1. melt-quenched amorphous InGaZnO₄ (quench rate 270 K/ps), In atom (neighbours O at 2.12, 2.21, 2.22, 2.25 and 2.46 Å; H at 1.79 Å; nearest metal Ga at 3.09 Å; 1.79 Å from the defect) at an O vacancy holding two H (charge 0; as two H on metals; the missing O was bonded to 2 In, 1 Ga and 1 Zn; nearest metals Ga at 1.8 Å, In at 2.2 Å, In at 2.3 Å, Zn at 2.3 Å and In at 3.6 Å): r2SCAN ΔSCF (remark: not checked against measurements; a learned potential made the glass) core-level In 3d binding-energy shift (relative to its element's mean in the defect-free film) -0.48 eV